Calculated properties

optB88-vdW run on YTiIr2Al (space group I-4m2), neutral Y vacancy, 25-atom cell, from the pure elements (remark: doubtful: it includes the strain energy of another functional's geometry) finished: energy of formation = 4.06 eV
DFT (PBEsol) run on Y2MnS4 (space group Fd-3m) finished: unit-cell edge length a = 10.93 Å, density = 3.676 g/cm3, average nearest-neighbor distance ⟨d_NN⟩ = 2.492 Å, mean separation ⟨d⟩ between sulfur and its 4 closest neighbors = 2.633 Å; vs lab value: Y2MnS4 (orthorhombic, Cmcm): density 3.94 g/cm³